DFT-r2SCAN gives Nb₂S₃ (P6̄m2) a crystallographic density Dx of 5.07 g/cm³, a ΔE vs. competing phases of 120 meV atom⁻¹, a cohesive energy Ec of 5.57 eV atom⁻¹ and an electronic density of states at the Fermi level N(EF) of 0.41 per eV per atom. As measured, Nb2S3 (phase not stated) has a density of 6 g/cm³ (x-ray).
DFT-r2SCAN gives LaLuB₂O₆ (P2₁/c) a rigidity modulus of 85 GPa and a modulus of elasticity in tension of 218 GPa.
DFT-r2SCAN predicts that Tb3H5Se2 (P63/mmc) has a cell volume per atom of 14 Å³ per atom.
r2SCAN+U gives KFeGe3O8 (P-1) a calculated energy band gap of 3.7 eV.
DFT-r2SCAN predicts that the (0001) face of Os₃Ir (P6₃/mmc) has a γ_surf of 3.0 J/m^2.
DD-RSH-CAM with spin-orbit coupling gives orthorhombic BiB₃O₆ a calculated DD-RSH-CAM minimum direct gap minus fundamental gap of 0.04 eV.
HSEsol gives Na2GaIO6 (P21/c) a calculated minimum direct energy gap of 3.02 eV, a crystallographic density Dx of 5.42 g/cm³ and a ΔE vs. competing phases of 27 meV atom⁻¹.
r2SCAN+rVV10 gives CsRbHf₄Zr₄N₁₀ (P2/m) (remark: with most of the surface rearranged) a crystal elongation from the Wulff construction of 1.09.
DFT-r2SCAN gives BiNb3O10 (P-1) a crystallographic density Dx of 6.20 g/cm³, a ΔE vs. competing phases of 89 meV atom⁻¹ and a cohesive energy Ec of 5.91 eV atom⁻¹.
DFT-r2SCAN predicts that Li₄Cu₂SbAsS₈ (P1) has an ε∞ (r2SCAN) of 6.06.
DFT-r2SCAN predicts that the (001) surface of HfTa2Au (P4/nmm) has a γ_surf of 1.6 J/m^2.
DFT-r2SCAN predicts that Cs₄BaSrTh₂O₈ (C2/m) has a crystallographic density Dx of 6.46 g/cm³, a ΔE vs. competing phases of 4 meV atom⁻¹ and a cohesive energy Ec of 5.32 eV atom⁻¹.